Formula	Space group	Case	Method	Remark	Result
S-Al<sub>2</sub>CuMg	-	(100)-oriented surface, Al2CuMg-terminated, with Al2CuMg beneath	DFT (r2SCAN)	-	tensile surface stress τ averaged over in-plane directions 1.0 N/m
WS<sub>1.256</sub>O<sub>0.744</sub>	No. 160	disordered solid solution	r2SCAN+rVV10	-	enthalpy of mixing 53.3 meV atom⁻¹; interaction parameter of mixing Ω<sub>mix</sub> 0.343 eV per shared site; theoretical density 7.91 g/cm³; excess volume relative to Vegard's law 7.8 %
Ga<sub>3</sub>Sr<sub>3</sub>SbSi<sub>2</sub>O<sub>14</sub>	No. 150	V<sub>O</sub><sup>0</sup>, site 6g at 0.09 0.22 0.77, O-rich	DFT (r2SCAN)	-	E<sub>form</sub> 4.31 eV
L12 Cu<sub>3</sub>Pd	-	(110)-oriented surface, PdCu-terminated, with 2 Cu beneath	DFT (r2SCAN)	-	E<sub>vac</sub> − E<sub>F</sub> 4.37 eV
magnesium mercury telluride (MgHg<sub>3</sub>Te<sub>4</sub>)	No. 215	V<sub>Te</sub>, in the growth that favours it most	r2SCAN+rVV10 with HSE06 band edges	further charges may be stable	formation energy in the +2 charge state with the Fermi level at the valence band maximum 0.59 eV; formation energy in the 0 charge state with the Fermi level at the valence band maximum 1.38 eV
C<sub>9</sub>H<sub>7</sub>NaO<sub>7</sub>	No. 2	(101)-oriented surface, O-terminated, with H beneath, from the bulk band edges	r2SCAN+rVV10	-	IP 6.76 eV
barium zinc arsenide (Ba<sub>2</sub>ZnAs<sub>2</sub>)	No. 72	(011)-oriented surface, As-terminated, with Ba beneath	r2SCAN+rVV10	-	shift of the outer As atoms toward the vacuum, relative to the slab midplane -0.01 Å
NaNdO2	I41/amd	(101) surface, ending in Na over O	DFT (r2SCAN)	4f levels left out	calculated surface band gap 3.69 eV
ZnGa3ON3	P1	interstitial H	hybrid DFT (HSE06)	-	transition level ε(+1/0) measured from the VBM 2.58 eV; transition level ε(+1/0) measured down from the CBM 0.03 eV
Y<sub>2</sub>OS<sub>2</sub>	No. 14	N<sub>S</sub>, site 4e at 0.42 0.22 0.47, in the growth that favours it most	r2SCAN with HSE06 band edges	-	formation energy in the +3 charge state with the Fermi level at the valence band maximum 0.04 eV; formation energy in the +2 charge state with the Fermi level at the valence band maximum 0.14 eV; formation energy in the +1 charge state with the Fermi level at the valence band maximum 0.69 eV; formation energy in the 0 charge state with the Fermi level at the valence band maximum 2.50 eV; formation energy in the -1 charge state with the Fermi level at the valence band maximum 3.66 eV
chalcopyrite ZnSnN2	I-42d	Ni on Sn's site	hybrid DFT (HSE06)	-	transition level ε(0/−1) measured from the VBM 0.45 eV; transition level ε(0/−1) measured down from the CBM 0.73 eV
Ruddlesden-Popper Fe<sub>2</sub>Sr<sub>3</sub>O<sub>7</sub>	-	-	r2SCAN+U	-	calculated band gap E<sub>g</sub> of the nonmetallic spin channel 1.29 eV
m-HfO<sub>2</sub>	-	V<sub>O</sub>–F<sub>O</sub>	hybrid DFT (HSE06)	-	transition level ε(+3/+2) measured from the VBM 3.49 eV; transition level ε(+3/+2) measured down from the CBM 2.20 eV; transition level ε(+2/+1) measured from the VBM 3.76 eV; transition level ε(+2/+1) measured down from the CBM 1.92 eV; transition level ε(+1/0) measured from the VBM 5.00 eV; transition level ε(+1/0) measured down from the CBM 0.68 eV
Ca2GeSiN4	I-4	Al on Ge's site	r2SCAN with HSE06 band edges	-	E<sub>ZPL</sub> (electron capture, initial charge 0) 4.12 eV; lattice reorganization energy λ (e⁻ capture, initial q = 0) 0.75 eV; average phonon energy ⟨ħω⟩ for electron trapping at a defect of charge 0 67 meV; S (Huang–Rhys, lower bound) for e⁻ capture at q = 0 11.2; classical energy barrier to non-radiative electron capture by the defect in charge state 0 3.80 eV; peak emission energy E<sub>em</sub> for electron capture at charge 0 (if radiative) 3.37 eV
monoclinic ZrO<sub>2</sub>	No. 14	N<sub>O</sub>–Ge<sub>Zr</sub>	DFT (r2SCAN)	-	binding energy E<sub>b</sub> (Ge<sub>Zr</sub><sup>0</sup> + N<sub>O</sub><sup>+4</sup> -> (Ge<sub>Zr</sub>–N<sub>O</sub>)<sup>+4</sup>, energy cost of separating the pair) 1.55 eV; binding energy E<sub>b</sub> (Ge<sub>Zr</sub><sup>0</sup> + N<sub>O</sub><sup>+1</sup> -> (Ge<sub>Zr</sub>–N<sub>O</sub>)<sup>+1</sup>, energy cost of separating the pair) 1.30 eV; binding energy E<sub>b</sub> (Ge<sub>Zr</sub><sup>0</sup> + N<sub>O</sub><sup>-1</sup> -> (Ge<sub>Zr</sub>–N<sub>O</sub>)<sup>-1</sup>, energy cost of separating the pair) 0.37 eV; binding energy E<sub>b</sub> (Ge<sub>Zr</sub><sup>-2</sup> + N<sub>O</sub><sup>-1</sup> -> (Ge<sub>Zr</sub>–N<sub>O</sub>)<sup>-3</sup>, energy cost of separating the pair) -0.57 eV
scandium tin oxide (ScSnO<sub>2</sub>)	No. 166	(10-11)-oriented surface, terminated by a half layer of Sn, with O beneath	DFT (r2SCAN)	-	shift of the outer Sn atoms toward the vacuum, relative to the slab midplane -0.16 Å